Calculated properties

[r2SCAN on r2SCAN+rVV10 geometries] p(2×2)-O/Ir(111) (0.25 ML, fcc hollow): work function Φ = 5.7 eV
[r2SCAN+rVV10] nonpolar o-phase (Pbcn) Hf0.5Zr0.5O2 (001) film with 5 layers of metal ions and vacuum on both sides, hkl relative to a 5.0 Å × 5.7 Å × 5.2 Å cell, alternating Hf and Zr cation planes, unpassivated (remark: not checked against measurements; the k-mesh can miss a band edge): mean IE of the two faces = 6.80 eV, χ (mean of both faces) = 2.76 eV, calculated VBM–CBM gap (counting any surface states) = 4.0 eV
[r2SCAN] 4H-SiC (space group P63mc), interstitial N, 4H polytype, charge -1 (remark: such values missed their lab check; the frozen core may make Si's shifts 10 to 20% too large): Si 2p initial-state CLS (binding-energy scale, perfect-crystal reference) of one atom at a distance of 1.6 Å from the defect centre = -1.05 eV, Si 2p initial-state CLS (binding-energy scale, perfect-crystal reference) of one atom at a distance of 1.9 Å from the defect centre = -0.36 eV, Si 2p initial-state CLS (binding-energy scale, perfect-crystal reference) of one atom at a distance of 2.2 Å from the defect centre = -0.58 eV, Si 2p initial-state CLS (binding-energy scale, perfect-crystal reference) of one atom at a distance of 2.3 Å from the defect centre = -0.64 eV, Si 2p initial-state CLS (binding-energy scale, perfect-crystal reference) of one atom at a distance of 2.9 Å from the defect centre = -0.50 eV, Si 2p initial-state CLS (binding-energy scale, perfect-crystal reference) of one atom at a distance of 3.2 Å from the defect centre = -0.23 eV
[ωB97M-V/SMD//B3LYP-D4 with no outer waters] addition of neutral HF to [TaF4(OH)(H2O)] yielding [TaF5(H2O)2] in aqueous medium (remark: not checked against measurements, and ωB97M-V/SMD's mean absolute error on binding constants is 8.1 log units): common logarithm of the reaction equilibrium constant at 25 °C = 0.6, standard molar Gibbs energy of reaction at 25 °C = -3.4 kJ mol⁻¹
[r2SCAN] O2 molecule at an interstitial site in amorphous InGaZnO with an In:Ga:Zn ratio of 10:1:1, for E_F at the CB minimum and a reservoir of O2 gas, at the edge of a void where it settles at charge 0 as triplet O2 with a 2.32 Å O–Zn bond, the remaining O having zero metal coordination (remark: a learned potential made the glass; not checked against measurements, and a related check on crystals missed; without dispersion; one site in one model; in a larger cell the conduction band may take its electrons): energy required to form the defect in charge state -2 = 0.18 eV
[transition-state theory on r2SCAN+rVV10] Si(001) 2×1 surface with the first layer replaced by Ge, without co-adsorbates, reaction SiH2* → Si* + H2(g) (elimination from an adsorbed fragment; the group's H leaves with one of its own H atoms) bridging neighbouring atoms of two dimers in one row (Ge and Ge), A = 2.36 nm² per surface cell (remark: not checked against measurements; the reference surface relaxed to a lower form): log10(k/s⁻¹) at 400 °C = -0.4, log10(k/s⁻¹) at 600 °C = 2.9, log10(k/s⁻¹) at 800 °C = 4.9, log10(k/s⁻¹) at 1000 °C = 6.3
[rev-vdW-DF2] surface reaction Al(CH3CH(CH2)CH3)(CH3)(ads) → Al(CH3CH(CH2)CH3)(ads) + CH3(ads) on the Al termination of Al3Ta(110) (remark: this method puts whole depositions too far uphill): ΔE_rxn (species adsorbed separately) = 0.24 eV
[r2SCAN] In-Ga-Zn oxide (amorphous, 2:1:2 metal atomic ratio), In atom (with a share of the trapped electrons; neighbours O at 2.09, 2.15, 2.26 and 2.35 Å; nearest metal In at 2.81 Å; 2.55 Å from the defect) at interstitial H (charge -1; as a hydroxyl; nearest metals Zn at 2.3 Å, Zn at 2.4 Å, In at 2.5 Å, In at 2.7 Å and In at 3.3 Å) (remark: a learned potential made the glass; metals trap two of the electrons, and in HSE06 such forms are almost never as stable as charge +1; includes a lasting rearrangement of the glass): increase in s-electron count within the atomic sphere relative to the same atom without the defect = 0.11
[PBE0-D3(BJ)/SMD//B3LYP-D4] aqueous-phase scission of the tantalum–oxygen bond in TaO(OH)2-OTaO(OH)2 (a molecular model for Ta2O5) by the HF2⁻ ion, 3 additional explicit water molecules, 1 M etchant, pathway in which the metal first binds the incoming group (remark: this method missed its lab check; the change with temperature is unreliable; rough, as its top isn't a saddle; the metal has fewer neighbors than in many solids, so may react far more easily than its film; the metal may hold too few waters; ωB97M-V's barriers on metals are below measured ones; forms with a further bridge, which can be much lower, were left out): decadic logarithm of the Eyring–Polanyi rate per bond in s⁻¹ at 80 °C with etchant at 1 mol dm⁻³ = 2.7
[HSE06 on r2SCAN+rVV10 geometries] tetragonal (P42/nmc) ZrO2 with Zn on 3.12% of the cation sites and compensating vacancies on 1.56% of the O sites, clamped to the polar phase's (001) plane at 0% biaxial strain, in its own lowest orientation, one quasi-random Zr31ZnO63 cell (remark: not checked against measurements): calculated VBM–CBM gap (counting any defect levels) = 5.5 eV
[r2SCAN] substitutional Cl on the O site in amorphous In-Ga-O (In:Ga = 1:2), charge -1, as a chloride ion, with two electrons trapped near it, with Cl bonded to Ga at 2.19 Å, In at 2.55 Å, In at 2.96 Å (remark: a learned potential made the glass; in a larger cell the conduction band may take its electrons): harmonic frequency of the defect's highest localized mode with the host clamped = 322 1/cm, AIM charge q(Cl) of that atom = -0.64 e
[LDA] wurtzite AlN with Be on 8.33% of the cation sites and Hf on 8.33% of the cation sites, stress-free, one quasi-random Al40Be4Hf4N48 cell, single domain (remark: not checked against measurements): piezoelectric coefficient e33 = 2.17 C/m2, piezoelectric coefficient e31 = -0.73 C/m2, piezoelectric coefficient e15 = -0.32 C/m2, thin-film piezoelectric stress constant e31,f (clamped) = -1.65 C/m2